Formula & Symmetry & Functional & Shear modulus [GPa] & Young's modulus [GPa] \\
\hline
Li$_{2}$Ni$_{2}$Ga$_{3}$ intermetallic & R$\bar{3}$m, rhombohedral & r2SCAN meta-GGA & 35 & 89 \\
MnHgTeO$_{6}$ & P312, trigonal & r²SCAN+U & 37 & 100 \\
PtGeSe$_{4}$ & P2/m, monoclinic & r²SCAN+D4 & 25 & 63 \\
CaMgIrCu$_{3}$ intermetallic & R3m, rhombohedral & r2SCAN meta-GGA & 47 & 123 \\
CaNiZn2 & Cmcm & r2SCAN meta-GGA & 26 & 67 \\
vanadium tungsten germanide VW$_{4}$Ge$_{3}$ & I4/mcm, tetragonal & r2SCAN meta-GGA & 111 & 290 \\
BeGaAsTe & R3m & r2SCAN meta-GGA & 44 & 108 \\
Mn$_{12}$Tl$_{3}$Al$_{14}$ intermetallic & P4/mmm, tetragonal & r2SCAN meta-GGA & 38 & 96 \\
magnesium nickel arsenide MgNi$_{4}$As$_{2}$ & P4$_{2}$/mnm, tetragonal & r2SCAN meta-GGA & 43 & 119 \\
Cs2Zr6TiTa2C6Bi4 & R-3 & r2SCAN meta-GGA & 29 & 72 \\
Ca$_{5}$Pt$_{2}$ intermetallic & R$\bar{3}$m, rhombohedral & r2SCAN meta-GGA & 8 & 21 \\
Zr$_{2}$GeO$_{6}$ & C2/c, monoclinic & r2SCAN meta-GGA & 68 & 184 \\
YLaSe$_{2}$F$_{2}$ & R$\bar{3}$m, rhombohedral & r²SCAN+rVV10 & 24 & 63 \\
zirconium aluminum silicide ZrAl$_{2}$Si & I4/mmm, tetragonal & r2SCAN meta-GGA & 78 & 192 \\
Lu2MgNiO6 & P21/c & r²SCAN+U & 102 & 259 \\
Sc$_{3}$C$_{2}$Br & P$\bar{3}$m1, trigonal & r2SCAN meta-GGA & 70 & 172 \\
BaGeO$_{3}$ & Cmcm, orthorhombic & r2SCAN meta-GGA & 30 & 78 \\
PdBa$_{2}$GeSi$_{2}$ & P2$_{1}$, monoclinic & r²SCAN+rVV10 & 23 & 60 \\
francium aluminum antimonide Fr$_{6}$AlSb$_{3}$ & P2$_{1}$/m, monoclinic & r²SCAN+rVV10 & 9 & 23 \\
sulvanite-type VCu$_{3}$Te$_{4}$ & - & r²SCAN+rVV10 & 22 & 56 \\
KNi$_{2}$TiO$_{7}$As & R$\bar{3}$, rhombohedral & r²SCAN+U & 42 & 109 \\
platinum germanide Pt$_{2}$Ge & I4/mmm, tetragonal & r2SCAN meta-GGA & 57 & 155 \\
WOs$_{5}$Al$_{7}$ intermetallic & I4mm, tetragonal & r2SCAN meta-GGA & 146 & 362 \\
cadmium aluminum tin arsenide Cd$_{3}$Al$_{2}$Sn$_{3}$As$_{8}$ & P$\bar{4}$2m, tetragonal & r²SCAN+rVV10 & 28 & 74 \\